According to r²SCAN+rVV10, the reaction Si-C + HCl → Si-Cl + H-C of one molecule with one Si-C bond in organosilicate glass (SiCOH) with CH2 as a quarter of its bridges (modelled as Si32C16O48H32) (at one 1.85 Å bond picked as typical, with the attacked Si bonded to 2 O and 2 C, and the leaving C to 2 H and 2 Si at angles of 110°, 110° and 111° to the bond, at the transition state) (remark: the glass is a bond-switching model) has a partial charge of the attacked silicon from Bader analysis of 2.97 e, a leaving C Bader charge of -1.07 e, a net atomic charge of the molecule's Cl from Bader analysis of -0.70 e and a net atomic charge of the transferred H from Bader analysis of 0.07 e.
At the r²SCAN+rVV10 level, the reaction Si-N + H2 → Si-H + H-N of one molecule with one Si-N bond in amorphous SiBCN with 8% H (modelled as Si28B24N54C8H10) (at one 1.77 Å bond picked as typical, with the attacked Si bonded to 4 N, and the leaving N to 1 B and 2 Si at angles of 110° and 130° to the bond, before the molecule comes) (remark: the glass is a bond-switching model) shows a partial charge of the attacked silicon from Bader analysis of 3.07 e and a leaving N Bader charge of -2.30 e.
At the r²SCAN+rVV10 level, the reaction Si-O + HBr → Si-Br + H-O of one molecule with one Si-O bond in Si$_{27}$C$_{18}$O$_{45}$H$_{54}$ model of organosilicate glass (SiCOH) with a methyl-to-silicon ratio of 2:3 (at one 1.65 Å bond picked for a low transition state, with the attacked Si bonded to 3 O and 1 C, and the leaving O to 2 Si at an angle of 127° to the bond, with the molecule beside it, before it reacts) (remark: the glass is a bond-switching model) shows a partial charge of the attacked silicon from Bader analysis of 3.14 e, a leaving O Bader charge of -1.62 e, a net atomic charge of the molecule's Br from Bader analysis of -0.26 e and a net atomic charge of the transferred H from Bader analysis of 0.26 e.
According to r²SCAN+rVV10, the reaction Si-H + H2 → Si-H + H2 of one molecule with one Si-H bond in non-crystalline SiC hydrogenated to 42 at.% H (cell formula Si$_{40}$C$_{44}$H$_{60}$) (at one 1.48 Å bond picked as typical, with the attacked Si bonded to H at 1.48, C at 1.84, C at 1.88 and C at 1.95 Å, and the leaving H to 1 Si, before the molecule comes) (remark: the glass is a bond-switching model) has a partial charge of the attacked silicon from Bader analysis of 2.71 e and a leaving H Bader charge of -0.67 e.
At the r²SCAN+rVV10 level, the reaction Si-CH3 + CH3OH → Si-OCH3 + CH4 of one molecule with one Si-CH3 bond in amorphous SiCN:H dielectric whose H atomic fraction is 39% (represented by Si$_{36}$N$_{22}$C$_{28}$H$_{54}$) (at one 1.87 Å bond picked as typical, with the attacked Si bonded to 1 H and 3 C, and the leaving C to 3 H and 1 Si at angles of 105°, 113° and 114° to the bond, in the product) (remark: the glass is a bond-switching model) shows a partial charge of the attacked silicon from Bader analysis of 2.87 e and a net atomic charge of the molecule's O from Bader analysis of -1.40 e.
At the r²SCAN+rVV10 level, the reaction Si-CH3 + NH3 → Si-NH2 + CH4 of one molecule with one Si-CH3 bond in organosilicate glass (SiCOH) with CH3/Si = 1 (Si$_{22}$C$_{22}$O$_{33}$H$_{66}$ model) (at one 1.84 Å bond picked for a low transition state, with the attacked Si bonded to 3 O and 1 C, and the leaving C to 3 H and 1 Si at angles of 111°, 111° and 112° to the bond, with the molecule beside it, before it reacts) (remark: the glass is a bond-switching model) shows a partial charge of the attacked silicon from Bader analysis of 3.14 e, a leaving C Bader charge of -0.72 e, a net atomic charge of the molecule's N from Bader analysis of -1.17 e and a net atomic charge of the transferred H from Bader analysis of 0.39 e.
At the r²SCAN+rVV10 level, the reaction Si-O + H2O → Si-OH + H-O of one molecule with one Si-O bond in low-density amorphous form of SiO$_{2}$ (at one 1.61 Å bond picked as typical, with the attacked Si bonded to 4 O, and the leaving O to 2 Si at an angle of 146° to the bond, at the transition state) (remark: the glass is a bond-switching model) shows a partial charge of the attacked silicon from Bader analysis of 3.27 e, a leaving O Bader charge of -1.56 e, a net atomic charge of the molecule's O from Bader analysis of -1.38 e and a net atomic charge of the transferred H from Bader analysis of 0.68 e.
At the r²SCAN+rVV10 level, the reaction Si-H + HF → Si-F + H2 of one molecule with one Si-H bond in hydrogenated amorphous silicon nitride (SiN:H) with 20% H (modelled as Si44N62H26) (at one 1.48 Å bond picked for a low transition state, with the attacked Si bonded to H at 1.48, N at 1.69, N at 1.72 and N at 1.78 Å, and the leaving H to 1 Si, before the molecule comes) (remark: the glass is a bond-switching model) shows a partial charge of the attacked silicon from Bader analysis of 3.00 e and a leaving H Bader charge of -0.68 e.
According to r²SCAN+rVV10, the reaction Si-O + NH3 → Si-NH2 + H-O of one molecule with one Si-O bond in amorphous silicon oxyfluoride (SiOF) whose F atomic fraction is 7% (represented by Si$_{36}$F$_{8}$O$_{68}$) (at one 1.61 Å bond picked for a low transition state, with the attacked Si bonded to 1 F and 3 O, and the leaving O to 2 Si at an angle of 135° to the bond, before the molecule comes) (remark: the glass is a bond-switching model) has a partial charge of the attacked silicon from Bader analysis of 3.27 e and a leaving O Bader charge of -1.63 e.